Computed values

We ran HSE06 hybrid DFT on Mg_Al–Mg_Al in wurtzite AlN in P6_3mc (charge +1, spin 3/2, about C1 symmetry, nucleus: N with 3 Al at 1.90 to 1.93 Å and 1 Mg at 2.12 Å, 3.27 Å from the atom with the most spin) and found that its net p-electron spin within the atom's projector augmented-wave sphere is 0.409 electrons. When Y_Hf–Ga_Hf in HfZrO4 in Pc (polar orthorhombic phase, Hf and Zr in alternate (001) planes, charge -1, spin 1/2, about C1 symmetry, nucleus: O with 1 Ga at 1.95 Å, 1 Zr at 2.27 Å and 1 Y at 2.52 Å, with the most spin) is calculated with HSE06 hybrid DFT (remark: a lower, rearranged state exists), the net p-electron spin within the atom's projector augmented-wave sphere is 0.567 electrons.